Computed values

Calculations on La6FeGa2 [P-62m] with DFT-r2SCAN yield a 5d orbital population per La atom (occupied states) of 2.3, a centroid of the occupied La 5d PDOS (E_F = 0) of -1.23 eV, a 4f orbital population per La atom (occupied states) of 0.1, a centroid of the occupied La 4f PDOS (E_F = 0) of -0.79 eV, a 3d orbital population per Fe atom (occupied states) of 6.6 and a centroid of the occupied Fe 3d PDOS (E_F = 0) of -2.46 eV.
Calculations on Rb3Ca2PaSe6 [C2/m] with r2SCAN+rVV10 yield a 4p orbital population per Rb atom (occupied states) of 6.0, a rubidium 4p band centre (filled states only, valence band top at zero) of -10.09 eV, a 6d orbital population per Pa atom (occupied states) of 2.8, a 5f orbital population per Pa atom (occupied states) of 1.7, a protactinium 5f band centre (filled states only, valence band top at zero) of -0.55 eV and a 4p orbital population per Se atom (occupied states) of 5.0.
With r2SCAN+rVV10, we obtain for CsTl2SbBr6 [R3] a 5p orbital population per Cs atom (occupied states) of 6.0, a cesium 5p band centre (filled states only, valence band top at zero) of -7.37 eV, a 6s orbital population per Tl atom (occupied states) of 2.0, a thallium 6s band centre (filled states only, valence band top at zero) of -3.62 eV, a 6p orbital population per Tl atom (occupied states) of 0.8 and a 5s orbital population per Sb atom (occupied states) of 2.0.
With DFT-r2SCAN, we obtain for Sr3ZnNb2O9 (strontium zinc niobate) [P-3m1] a 3d orbital population per Zn atom (occupied states) of 9.9, a zinc 3d band centre (filled states only, valence band top at zero) of -3.73 eV, a 4d orbital population per Nb atom (occupied states) of 2.6, a niobium 4d band centre (filled states only, valence band top at zero) of -3.73 eV, a 2p orbital population per O atom (occupied states) of 5.1 and an oxygen 2p band centre (filled states only, valence band top at zero) of -2.20 eV.
Calculations on YbPtIn2 [Cmcm] with DFT-r2SCAN yield a 5d orbital population per Yb atom (occupied states) of 1.8, a centroid of the occupied Yb 5d PDOS (E_F = 0) of -3.59 eV, a 4f orbital population per Yb atom (occupied states) of 13.7, a centroid of the occupied Yb 4f PDOS (E_F = 0) of -0.28 eV, a 5d orbital population per Pt atom (occupied states) of 9.0 and a centroid of the occupied Pt 5d PDOS (E_F = 0) of -3.49 eV.
Calculations on MoPt2GeSi2 [Pmc2_1] with DFT-r2SCAN yield a 4d orbital population per Mo atom (occupied states) of 5.6, a centroid of the occupied Mo 4d PDOS (E_F = 0) of -2.91 eV, a 5d orbital population per Pt atom (occupied states) of 8.9, a centroid of the occupied Pt 5d PDOS (E_F = 0) of -4.57 eV, a 4s orbital population per Ge atom (occupied states) of 1.3 and a centroid of the occupied Ge 4s PDOS (E_F = 0) of -9.66 eV.
With DFT-r2SCAN, we obtain for MgNi6In8 [R-3] a 3d orbital population per Ni atom (occupied states) of 9.0, a centroid of the occupied Ni 3d PDOS (E_F = 0) of -1.71 eV, a 5s orbital population per In atom (occupied states) of 1.1, a centroid of the occupied In 5s PDOS (E_F = 0) of -6.08 eV, a 5p orbital population per In atom (occupied states) of 2.3 and a centroid of the occupied In 5p PDOS (E_F = 0) of -3.49 eV.
With DFT-r2SCAN, we obtain for La5YIn3 [P6_3/mcm] a 5s orbital population per In atom (occupied states) of 1.2, a centroid of the occupied In 5s PDOS (E_F = 0) of -5.30 eV, a 5p orbital population per In atom (occupied states) of 2.2 and a centroid of the occupied In 5p PDOS (E_F = 0) of -1.34 eV.
With DFT-r2SCAN, we obtain for Hf6CuSb2 [P-62m] a 5d orbital population per Hf atom (occupied states) of 3.2, a centroid of the occupied Hf 5d PDOS (E_F = 0) of -1.88 eV, a 3d orbital population per Cu atom (occupied states) of 9.5, a centroid of the occupied Cu 3d PDOS (E_F = 0) of -3.95 eV, a 5s orbital population per Sb atom (occupied states) of 1.4 and a centroid of the occupied Sb 5s PDOS (E_F = 0) of -10.59 eV.
With DFT-r2SCAN, we obtain for La2SiO4Te [Pbcm] a 2p orbital population per O atom (occupied states) of 4.9, an oxygen 2p band centre (filled states only, valence band top at zero) of -4.70 eV, a 5s orbital population per Te atom (occupied states) of 1.7, a tellurium 5s band centre (filled states only, valence band top at zero) of -10.16 eV, a 5p orbital population per Te atom (occupied states) of 4.6 and a tellurium 5p band centre (filled states only, valence band top at zero) of -1.51 eV.
With DFT-r2SCAN, we obtain for Ba6Ge2O [P2_1/c] a 2p orbital population per O atom (occupied states) of 5.3 and an oxygen 2p band centre (filled states only, valence band top at zero) of -4.00 eV.
Calculations on Na2Fe(SO4)2·2H2O [P2_1/c] with r2SCAN+U yield a 2p orbital population per O atom (occupied states) of 5.0 and an oxygen 2p band centre (filled states only, valence band top at zero) of -4.63 eV.
Calculations on SrMgRhGe2 [I-4m2] with DFT-r2SCAN yield a 4d orbital population per Rh atom (occupied states) of 8.5, a centroid of the occupied Rh 4d PDOS (E_F = 0) of -2.15 eV, a 4s orbital population per Ge atom (occupied states) of 1.6, a centroid of the occupied Ge 4s PDOS (E_F = 0) of -8.66 eV, a 4p orbital population per Ge atom (occupied states) of 3.5 and a centroid of the occupied Ge 4p PDOS (E_F = 0) of -2.56 eV.
With DFT-r2SCAN, we obtain for MgMnGa [P2_1/m] a 3d orbital population per Mn atom (occupied states) of 5.6, a centroid of the occupied Mn 3d PDOS (E_F = 0) of -3.31 eV, a 4s orbital population per Ga atom (occupied states) of 1.5, a centroid of the occupied Ga 4s PDOS (E_F = 0) of -6.67 eV, a 4p orbital population per Ga atom (occupied states) of 3.2 and a centroid of the occupied Ga 4p PDOS (E_F = 0) of -2.83 eV.
Calculations on Ca5TiSn4(BO3)10 [P-1] with DFT-r2SCAN yield a 2p orbital population per B atom (occupied states) of 1.0, a boron 2p band centre (filled states only, valence band top at zero) of -4.18 eV, a 2p orbital population per O atom (occupied states) of 5.0 and an oxygen 2p band centre (filled states only, valence band top at zero) of -2.52 eV.
With DFT-r2SCAN, we obtain for Nb3C2 [P-3m1] a 4d orbital population per Nb atom (occupied states) of 4.0, a centroid of the occupied Nb 4d PDOS (E_F = 0) of -3.27 eV, a 2p orbital population per C atom (occupied states) of 3.2 and a centroid of the occupied C 2p PDOS (E_F = 0) of -4.51 eV.